With r2SCAN+rVV10, we obtain for the reaction Si-C + NH3 → Si-NH2 + H-C of one molecule with one Si-C bond in hydrogenated amorphous silicon carbide (SiC:H) with 42% H (modelled as Si40C44H60) (at one 1.88 Å bond picked as typical, with the attacked Si bonded to 4 C, and the leaving C to 2 H and 2 Si at angles of 107°, 108° and 111° to the bond, with the molecule beside it, before it reacts) (remark: the glass is a bond-switching model) a Bader effective charge of the Si being attacked of 2.72 e, an atoms-in-molecules (AIM) net charge of the leaving carbon of -1.42 e, a partial charge (Bader) on the molecule's N of -1.19 e and a q_Bader(transferred H) of 0.41 e.
With r2SCAN+rVV10, we obtain for the reaction Si-C + HBr → Si-Br + H-C of one molecule with one Si-C bond in hydrogenated amorphous silicon carbonitride (SiCN:H) with 39% H (modelled as Si36N22C28H54) (at one 1.87 Å bond picked for a low product, with the attacked Si bonded to 1 H, 1 N and 2 C, and the leaving C to 4 Si at angles of 104°, 108° and 129° to the bond, before the molecule comes) (remark: the glass is a bond-switching model) a Bader effective charge of the Si being attacked of 2.83 e and an atoms-in-molecules (AIM) net charge of the leaving carbon of -2.82 e.